First-principles data

At the GGA-PBEsol level, a neutral Zn vacancy in HfWZn4 in F-43m (24-atom cell, from the pure elements) shows an E_form of 1.95 eV.

At the r²SCAN level, a neutral Cu antisite on the Mo site in Cu3MoTi4 in P4/mmm, no. 123 (32-atom cell, from the pure elements) shows an E_form of 0.20 eV.

According to PET-OMAD-S (machine-learned potential), a neutral Hg antisite on the Si site in Cu2HgSe2SiTe2 in Fmm2, no. 42 (32-atom cell, from the pure elements) has an E_form of 0.77 eV.

According to r²SCAN, a neutral Sr vacancy defect in AgBi4Pd3Sr2 in P-4m2, no. 115 (30-atom cell, from the pure elements) has an E_form of 3.44 eV.

According to SOGGA, a neutral Mo vacancy defect (site 2 of 3) in Mo3Se4Te4Ti in P3m1, no. 156 (36-atom cell, from the pure elements) (remark: doubtful: it includes the strain energy of another functional's geometry) has an E_form of 4.08 eV.

According to r2SCAN+D3(BJ)-ATM, a neutral Mo antisite on the Te site (site 1 of 3) in ordered MoS1.25Te0.75 in Pm, no. 6 (24-atom cell, from the pure elements) has an E_form of 4.25 eV.

According to r2SCAN+D3(BJ), a neutral Se vacancy defect (site 1 of 3) in ordered In0.5Ga0.5Se0.5Te0.5 in P3m1, no. 156 (36-atom cell, from the pure elements) has an E_form of 2.74 eV.

At the GGA-PBEsol level, neutral interstitial Y in Cu2GaY2 in C2/m, no. 12 (35-atom cell, from the pure elements) shows an E_form of 2.89 eV.

At the HSE06 level, a neutral Se vacancy defect (next to 4 Zn) in ordered Cd0.25Zn0.75S0.5Se0.5 in Pm, no. 6 (32-atom cell, from the pure elements) shows an E_form of 3.87 eV.

At the HSE06+D3(BJ) level, a neutral In vacancy defect (site 1 of 5) in ordered In0.625Ga0.375Se0.5S0.5 in P3m1, no. 156 (48-atom cell, from the pure elements) (remark: doubtful: it includes the strain energy of another functional's geometry) shows an E_form of 3.09 eV.

At the GGA-PBEsol level, a neutral P vacancy in a sheet of AuPS2 (32-atom cell, from the pure elements) shows an E_form of 0.68 eV.

At the r2SCAN+D4 level, a neutral Al antisite on the In site (site 2 of 2) in Al2InN3 in R3, no. 146 (24-atom cell, from the pure elements) shows an E_form of -3.41 eV.

According to GGA-PBEsol, a neutral Ge vacancy defect (site 3 of 5) in Ge5Si4Sn3 in Cm, no. 8 (36-atom cell, from the pure elements) (remark: doubtful) has an E_form of 1.50 eV.

According to HSE06, a neutral Mg vacancy in Mg2Hf2Zr in I4/mmm (25-atom cell, from the pure elements) (remark: doubtful: it includes the strain energy of another functional's geometry) has an E_form of 1.45 eV.

At the HSE06 level, a neutral N interstitial in CaCu7O12 in Im-3 (40-atom cell, from the pure elements) (remark: doubtful: it includes the strain energy of another functional's geometry) shows an E_form of 1.52 eV.

At the GGA-PBEsol level, a neutral Ga vacancy defect (site 1 of 6) in As2Ga6InP5 in R3m, no. 160 (42-atom cell, from the pure elements) (remark: doubtful) shows an E_form of 4.17 eV.